When trigonal ordered Hf₀.₅Zr₀.₅SSe (P3̄m1, #164) is calculated with PET-OMAD-S+D3(BJ) (machine-learned potential) (remark: without LO-TO splitting), the ω_max(Γ) is 316 cm⁻¹.